Zn/Cu(111) (single adatom, B step, triangular microfacet) by transition-state theory on RPBE with r²SCAN+rVV10's prefactor (remark: the same calculation in r2SCAN+rVV10 missed its lab check on barriers) -> rate per path of descending the step by a hop (25 °C) 7.1e+09 s⁻¹, rate per path of descending the step by a hop (100 °C) 2.2e+10 s⁻¹, rate per path of descending the step by a hop (250 °C) 8.2e+10 s⁻¹
diffusion of the Ti self-interstitial along the (101) twin boundary in C54 TiSi2, with a the shortest axis and c the longest by RPBE (remark: not checked against measurements) -> segregation energy from the same defect in bulk TiSi2 (negative if bound) 0.20 eV
Si(100)-(2×1), with one H on each dimer atom, reaction Si-H* + P(NMe2)3 → Si-P(NMe2)2* + HNMe2 (ligand exchange on a hydrogen-ended surface), 1.18 nm² cell by r²SCAN+rVV10 -> zero-point correction to the activation barrier (from the adsorbed state) 0.09 eV, zero-point correction to the transition-state energy (relative to the separated reactants) 0.08 eV, zero-point correction to the adsorption energy before reaction -0.01 eV, zero-point correction to the reaction energy (from the separated reactants to the separated products) 0.05 eV
β-Si3N4 (space group P63/m), aluminum–magnesium defect pair (Al_Si–Mg_Si), charge 0, spin 1/2, about C1 symmetry, nucleus: N with 3 Si at 1.72 to 1.74 Å, 2.75 Å from the atom with the most spin, mean of 2 alike by HSE06 -> isotropic ¹⁴N hyperfine coupling a 2.35 MHz, axial ¹⁴N hyperfine coupling b (A∥ = a + 2b) 1.64 MHz, quadrupole coupling eQVzz/h of ¹⁴N -2.21 MHz, field-gradient asymmetry η 0.15, net spin on the atom (in its Voronoi cell) 0.026 electrons, net s spin on the atom (in its PAW sphere) 0.001 electrons